DFT results

InAs (space group F-43m) doped with Se to 1.1×10²¹ cm⁻³ (6.25% substitution of As), without spin-orbit coupling, r2SCAN+rVV10 cell size and shape kept as before doping, periodically spaced neutral dopants by HSE06 on r2SCAN geometries (remark: not checked against measurements) => change in VBM energy due to doping, with the host atom cores as reference -0.122 eV, spectral weight retained by the valence band edge 97 %, Se share of the VB edge 2.9 %, doping-induced conduction band edge shift (aligned at the host cores) -0.171 eV, Bloch character retained by the conduction band edge 99 %, Se character at the bottom of the conduction band 2.4 %
gas-phase dissociation InMe2(NEtMe)⁺ → InMe(NEtMe)⁺ + CH3 by ωB97M-V//ωB97X-D3(BJ) (remark: not checked against measurements) => reaction energy for dissociation at 0 K 1.77 eV
the gas-phase reaction AlMe2(NHEt) → AlMe2 + NHEt by CCSD(T)//PBE0-D3(BJ) (remark: not checked against measurements) => bond-breaking enthalpy at 298 K 429.7 kJ/mol
the gas-phase dissociative electron attachment e⁻ + Mo(iPrCp)2H → Mo(iPrCp)2⁻ + H by B2GP-PLYP-D3(BJ)//ωB97X-D3(BJ) (remark: not checked against measurements) => thermodynamic threshold energy at 0 K 1.90 eV
C (No. 227), Ti_i defect, neutral defects, 1 × 10²⁰ cm⁻³, 300 K, RTA by HSE06 (partly with r2SCAN force constants) + T-matrix and Boltzmann transport (remark: the same calculation in r2SCAN missed its lab check; from a small supercell, whose images affect the defect strongly) => phonon frequency at 50% cumulative lattice thermal conductivity 3.8 THz, phonon MFP at 50% thermal conductivity accumulation 2800 nm
short-circuited Al(110)/Pca2_1-Hf0.5Zr0.5O2(001)/Al(110) heterostructure, ferroelectric: ordered alloy, 8 cation layers, single domain, electrodes: FCC Al strained to the ferroelectric, interfaces: abrupt, polarization reference: cubic fluorite by RPBE on r2SCAN+rVV10 geometries (remark: the same calculation in r2SCAN+rVV10 missed its lab check; the electrode is strained by up to 6.9%; an electrode reconstructed; includes any change in the interface's bonding) => change in electron Schottky barrier height on polarization reversal (P away from minus toward the electrode) -0.31 eV
the reaction CHCHCHCHC* → CHCHCHC* + CH* on Si-terminated TiSi(210) (axes b < c < a) by r2SCAN+rVV10//rev-vdW-DF2 (remark: the same calculation in rev-vdW-DF2 missed its lab check; the barrier may be too low, as DFT didn't follow the whole path) => activation energy (E_a) relative to the adsorbed reactant state 1.23 eV
amorphous hydrogenated silicon nitride (SiN:H) with 20 atomic percent hydrogen (simulation cell Si44N62H26), reaction Si-N + CH3OH → Si-OCH3 + H-N of one molecule with one Si-N bond, 3 typical bonds, averaged by r2SCAN+rVV10 (remark: barely checked against measurements; the glass is a bond-switching model; probably about 0.2 eV too low, to judge by coupled cluster on molecules; many such bonds gave no path; at some sites the attacked bond doesn't fully break; a higher saddle may lie on the way; at some sites it includes the molecule's move from another atom, where it may react more easily) => E_a (from the molecule's lowest state next to the bond) 1.84 eV
a-SiO2 (4.1 OH/nm²) after the reaction O-H* + Mo(NMe2)4 → O-Mo(NMe2)3* + HNMe2, reaction Mo(NMe2)3* + H2 → MoH(NMe2)2* + HNMe2, 1.45 nm² supercell, gas pressure 10 Pa by transition-state theory on r2SCAN+rVV10 (remark: not checked against measurements; a structure isn't fully relaxed; one patch of a glass that a learned potential made; the slab has a lower form) => log k_b (base 10, backward reaction, s⁻¹) at 250 °C 8.1, k_B T² d ln k_des/dT for the gaseous product at 250 °C 0.61 eV, log10 of the prefactor of desorption of the gaseous product in s⁻¹ at 250 °C 17.9, 250 °C desorption rate constant of the gaseous product, as log10(k/s⁻¹) 12.0, log10 of the reaction probability per impingement at T = 250 °C -10.9
inward diffusion of O at the ferromagnetic Co(0001) surface, O areal density 2.1 nm⁻², from the energetically preferred site in the top 2.15 Å to that 2.15–4.3 Å below the surface by BEEF-vdW + harmonic transition-state theory on rescaled rev-vdW-DF2 geometries and vibrations => decadic logarithm of the 200 °C rate coefficient in s⁻¹ -5.2, decadic logarithm of the 300 °C rate coefficient in s⁻¹ -2.1, decadic logarithm of the 400 °C rate coefficient in s⁻¹ 0.1
two-step (AB) thermal ALD of Mo on single-crystal Mo(110), A = MoOF4, B = CH3CH2OH, doses: 10 Pa for 2 s then 100 Pa for 10 s, with 5 s purges by a mean-field microkinetic model on optB88-vdW//rev-vdW-DF2 (worse than guessing on published processes) (remark: this model missed its lab check; saturation is unsure, as dense layers rebuild the surface; no growth of Mo, with solid MoO2 favoured; that may be false, as this functional puts deposition too far uphill) => net Mo deposition per ALD cycle at 100 °C 0.00 atoms/nm², net Mo deposition per ALD cycle at 200 °C 0.00 atoms/nm², net Mo deposition per ALD cycle at 300 °C 0.00 atoms/nm², net Mo deposition per ALD cycle at 400 °C 0.00 atoms/nm²
gas-phase reaction IrCp(CO)(SMe2) → IrCp(SMe2) + CO by ωB97M-V//PBE0-D3(BJ) (remark: not checked against measurements; a ground state's spin is unsure) => bond-breaking enthalpy at 298 K 274.0 kJ/mol, Gibbs free energy of reaction at 298 K and 1 bar 222 kJ/mol, Gibbs free energy of reaction at 500 K and 1 bar 187 kJ/mol, Gibbs free energy of reaction at 700 K and 1 bar 152 kJ/mol
H-Si(100) (2×1, singly terminated dimer atoms) relative to a-SiO2 at a surface OH coverage of 4.1 nm⁻², initial uptake of MoCl5 after the inhibitor trimethoxy(propyl)silane (100 Pa; a full layer wherever it stays), P_prec = 10 Pa by transition-state theory on r2SCAN+rVV10 (no better than guessing on published processes) (remark: this method missed its lab check on sticking probabilities; first steps on ideal surfaces, not a film's selectivity; one patch of a glass that a learned potential made; the slab has a lower form; this approach missed its lab check on selectivity; uptake on SiO2 may be too low) => log10 of the ratio of the uptake rate on H-terminated Si to that on SiO2 at 250 °C -3.8, log10 of the ratio of the uptake rate on H-terminated Si to that on SiO2 at 400 °C -2.9, log10 of the ratio of the uptake rate on H-terminated Si to that on SiO2 at 550 °C -2.3
clean (0001) facet of Ru, reaction Ta(NMe2)5 → C10H29N5Ta* + H* (by C-H scission; Ta(NMe2)5 = pentakis(dimethylamido)tantalum) at a full inhibitor layer of butanethiol (bound by BuSH → C4H9S* + ½ H2; 5.7 per nm²), 1.57 nm² surface unit cell by optB88-vdW//r2SCAN+rVV10 (remark: not checked against measurements; a surface atom is drawn up, over an unknown barrier; from a constrained structure, not a true saddle) => E_TS − E(separated reactants) 5.48 eV, energy barrier with respect to the adsorbed state 6.37 eV, inhibitor-induced shift in transition-state energy (inhibited minus uninhibited surface, each at its best site) 6.79 eV
amorphous InGaZnO4 with a low mass density of 4.75 g cm⁻³, O atom (bonded to 2 In, 1 Ga and 1 Zn; 3.90 Å from the defect) at interstitial H (charge -1; as H on metal; nearest metals In at 1.8 Å, Ga at 2.8 Å, In at 3.1 Å, In at 3.1 Å and Zn at 3.2 Å) by DFT (r2SCAN) (remark: not checked against measurements; a learned potential made the glass; usually not the lowest form at this charge; without the cell's charged background, about 0.2 eV higher per unit of positive charge; with the core hole its sign may differ) => initial-state O 1s core-level binding energy shift relative to the O average in the defect-free film 0.39 eV, O 1s binding energy shift without final-state effects, relative to the same atom in the absence of the defect -0.05 eV
β-Si3N4, Pt_i defect, charge +1, spin 1/2, about Ci symmetry, nucleus: Si with 4 N at 1.71 to 1.77 Å, 2.84 Å from the atom with the most spin, mean of 2 alike by hybrid DFT (HSE06) => atomic spin population (Voronoi partitioning) -0.002 electrons, site-projected net spin of p character (PAW sphere) -0.001 electrons
Cl interstitial in amorphous In-Ga-O (In:Ga = 2:1), charge -1, as a chloride ion, with Cl bonded to In at 2.47 Å, Ga at 2.70 Å, In at 2.83 Å by DFT (r2SCAN) (remark: a learned potential made the glass) => harmonic wavenumber of the highest localised defect vibration (host immobilised) 278 cm-1, Bader charge on that Cl atom -0.67 e
reaction Hf(cyclo[CCHCHCHCH])* → Hf* + cyclo[CCHCHCHCH]* on Si-terminated HfSi(210) (axes b < c < a) by harmonic transition-state theory on optB88-vdW//rev-vdW-DF2 (remark: the same calculation in rev-vdW-DF2 missed its lab check on barriers) => log10(k_1/s⁻¹), forward step, T = 200 °C -14.1, log10(k_1/s⁻¹), forward step, T = 300 °C -9.2, log10(k_1/s⁻¹), forward step, T = 400 °C -5.8, log10 of the reverse rate constant in s⁻¹ at 300 °C, per site at unit coverages 1.1
MoSe2/WSe2/WSe2 trilayer with AbA BaB AcA stacking (bottom to top), stacking listed bottom to top, anions in uppercase, layers strained to a common in-plane lattice constant by rev-vdW-DF2 (remark: not checked against measurements) => lattice parameter a 3.297 Å, interlayer binding energy per interface 22.67 meV/Å^2, ΔV (top vacuum − bottom vacuum) -13.0 mV, vertical 2D polarization (up is positive) -0.115 pC/m
Pca2₁ Hf0.25Zr0.75O2 with 3.12% Ge on the cation sites, 0 GPa, Zr24Hf7GeO64 quasirandom supercell, single configuration by hybrid DFT (HSE06) (remark: not checked against measurements) => cell parameter a 5.278 Å, b lattice parameter 5.041 Å, lattice parameter c 5.072 Å
uncovered (111) face of rhodium, Ta atom (bonded to 5 N, and to 2 Rh of the surface) of intact adsorbed Ta(NMe2)5, 1.01 nm⁻² coverage by PBEsol ΔSCF on r2SCAN+rVV10 geometries (remark: not checked against measurements; at best metastable, as a reacted form is lower; less sure for a transition metal in a compound) => core-level Ta 4f7/2 binding-energy shift (relative to Ta bonded to 5 N in gaseous Ta(NMe2)5, after adding the adsorbate-free surface's work function) 0.43 eV
beta-Ga2O3 (C2/m), Si on Ga's site, tetrahedral Ga site, charge +1, no free-carrier scattering, 1e20 defects/cm³ by r2SCAN + T-matrix and Boltzmann transport (remark: this method missed its lab check on dopants that give free carriers; the defect's scattering is probably a little low) => average rate of phonon scattering by defects at 1.5 THz 1.4 ns⁻¹, average rate of phonon scattering by defects at 2 THz 10 ns⁻¹, average rate of phonon scattering by defects at 3 THz 48 ns⁻¹, average rate of phonon scattering by defects at 4 THz 59 ns⁻¹, average rate of phonon scattering by defects at 6 THz 65 ns⁻¹
uncovered (110) face of tungsten, surface W atom (bonded to 10 W, and to 2 C of the adsorbate; level with the adsorbate-free surface's top heavy atom) beside intact adsorbed hexafluoroacetylacetone (enol), 0.88 nm⁻² coverage by r2SCAN on r2SCAN+rVV10 geometries => initial-state Bader charge of W (no core hole) 0.26 e, net Bader charge of the core-ionized tungsten atom, core-hole charge included -0.34 e
wurtzite GaN with Zn on 8.33% of the cation sites and Ta on 4.17% of the cation sites, stress-free, one quasi-random Ga42Zn4Ta2N48 cell by DFT (LDA) (remark: not checked against measurements) => cell parameter a 3.169 Å, lattice parameter c 5.156 Å